DFT results

crystal; space group; case; theory; remark; result
Ba₂ZnIn; -; thin film exposing the (110) face, about 14 Å thick, with calcium in place of the outermost barium; HSE06; -; density of states within about 0.2 eV of the Fermi energy 0.656 states/eV per atom
Ga₅AlN₃P₃; Cm, #8; point defect V(Ga)× (next to 4 P), 36-atom host supercell, chemical potentials taken from the elemental phases; AM05; doubtful: it includes the strain energy of another functional's geometry; E_form 2.11 eV
HgTl; Pm-3m; (110) surface, 5.3 Å film; PBEsol; -; density of states within about 0.2 eV of the Fermi energy 0.538 states/eV per atom
La₄Bi₂AsN₂; C2/m, #12; (010)-oriented surface, film 4.2 angstroms in thickness; r2SCAN; -; work function φ 2.56 eV